DFT results

pristine (001) facet of monoclinic-phase ZrO2, ordered monolayer of the alcohol C8H18O (R-OH → RO* + H*, R = octyl, H* on a surface anion), Γ = 3.73 molecules nm⁻², 1/cell; r²SCAN+rVV10 on rev-vdW-DF2 geometries (remark: this kind of calculation missed its lab check; such changes were mostly too negative; the surface may rebuild to a lower form); change in work function after coating, taken as the vacuum-level step with band bending neglected -1.13 eV
amorphous As2Se3, one He atom; transition-state theory on r²SCAN+rVV10 (remark: not checked against measurements; a learned potential made the glass; uncertain by an order of magnitude or more; a real film may be far more permeable; in some cells a lower path may be missing, or the top is approximate, as no saddle converged); lg P at 25 °C (permeability P in mol/(m·s·Pa), dilute permeant, median over 5 cells) -21.9; lg P at 200 °C (permeability P in mol/(m·s·Pa), dilute permeant, median over 5 cells) -18.7; lg P at 400 °C (permeability P in mol/(m·s·Pa), dilute permeant, median over 5 cells) -16.9
bare GaN(10-10), ordered monolayer of the thiol C12H23F3S (R-SH → RS* + H*, R = 12,12,12-trifluorododecyl, H* on a surface anion), 4.06 molecules per nm², 2 per cell; BEEF-vdW on rev-vdW-DF2 geometries (remark: this kind of calculation missed its lab check; such changes were mostly too negative); change in work function after coating, taken as the vacuum-level step with band bending neglected 0.87 eV
amorphous In-Ga oxide (In:Ga = 1:2), Ga atom (bonded to 4 O; 3.66 Å from the defect) at an O vacancy with one H 3.4 Å away (charge +1; as H on metal; the missing O was bonded to 1 In and 3 Ga; the metals nearest to the vacant site are Ga at 1.8 Å, Ga at 2.0 Å, Ga at 2.2 Å, In at 2.7 Å and Ga at 3.3 Å); r2SCAN (remark: such values missed their lab check; a learned potential made the glass); nuclear quadrupole coupling constant C_Q of ⁷¹Ga 16.7 MHz; ηQ 0.43
theta-aluminum oxide, (Hf_Al–Hf_Al) defect complex, charge +1, spin 1/2, on the Al site with 6 O at a mean 1.93 Å and the Al site with 6 O at a mean 1.93 Å, about Cs symmetry, nucleus: Al with 4 O at 1.74 to 1.78 Å, 3.25 Å from the atom with the most spin, mean of 2 alike; PBEsol on HSE06 geometries; e²qQ/h of ²⁷Al 4.86 MHz; integrated spin magnetization in the atom's Voronoi volume 0.003 electrons
(111) face of bare iridium, ordered monolayer of the thiol C6HF5S (R-SH → RS* + ½ H2, R = pentafluorophenyl); BEEF-vdW on rev-vdW-DF2 geometries (remark: not checked against measurements; a thicker slab probably binds a little more strongly; a small difference, which magnifies errors; at one density or more, a ring has leant over, and binds through its carbons); grafting energy per additional molecule between grafting densities of 2.62 and 3.14 nm⁻² (negative = favourable) -2.0 eV; grafting energy per additional molecule between grafting densities of 3.14 and 3.93 nm⁻² (negative = favourable) -1.6 eV
V_O + N near the interface of m-HfO2(001) on amorphous SiO2, d = 0.7 Å from interface 1 into m-HfO2; HSE06 (remark: one site in one model); net spin moment of the cell at charge -1 0.00 μ_B; shortest bond distance from the N atom, to a neighbouring Si, charge state -1 1.742 angstrom; IAO partial charge on N (charge state -1) -0.99 e
wurtzite aluminum nitride, Sn_Al, charge 0, spin 1/2, about Cs symmetry, nucleus: Al with 4 N at 1.88 to 1.91 Å, 3.0 Å from the atom with the most spin, mean of 2 alike; PBEsol on HSE06 geometries (remark: this charge is never the stable one); e²qQ/h of ²⁷Al -2.16 MHz; integrated spin magnetization in the atom's Voronoi volume 0.021 electrons
hydroxylated (010) face of beta-Ga2O3 bearing 5.8 terminal and 5.8 bridging OH groups per square nanometer, O atom (in C4H10GaO3; bonded to C and O) of the adsorbed product of the step O-GaEt2* + O3 → O-GaEt(CH2CH2-OOOH)* (earlier: GaEt3 binds at O-H and loses Et as C2H6), θ = 0.73 nm⁻²; HSE06 ΔSCF on r²SCAN+rVV10 geometries (remark: not checked against measurements; the product may have lower forms; less sure, as electrons probably drifted into a level that the hole pulls down); BE(O 1s) − BE(O 1s, O bonded to O in O3 gas) -3.00 eV
Ge(100)-(2×1):H with one H per dimer atom, etch step H(g) → H (on the site's neighbour Ge), with the surface's Ge-Ge parted (the first reaction of H• near the Ge-Ge back bond of (*Ge)2GeH2; once the site has reacted with 1 H2), computational cell spanning 1.28 nm² in the surface plane; r²SCAN+rVV10; vibrational zero-point correction to the product energy with respect to the infinitely separated reactants 0.18 eV
bare (111) slab of bixbyite-phase In2O3, Cl atom (bonded to Hf, and to In of the surface) of intact adsorbed HfCl4, θ = 0.56 nm⁻²; PBEsol ΔSCF on r²SCAN+rVV10 geometries (remark: not checked against measurements; partly dissociated, with a bond stretched by over 18%; at best metastable, as a reacted form is lower); Cl 2p3/2 binding energy minus that of Cl bonded to Hf in gaseous HfCl4 -2.42 eV
free-standing (-111) slab of monoclinic (P21/c) Hf0.5Zr0.5O2 with 6 cation layers, Hf and Zr in alternate planes, bare, doped with 1 Ta for Hf and 1 N for O per 44 Å² cell, dopants in the second cation layer; r²SCAN+rVV10 (remark: this method missed its lab check); segregation energy relative to the film midplane, with E_seg < 0 meaning segregation is favourable -0.188 eV per Ta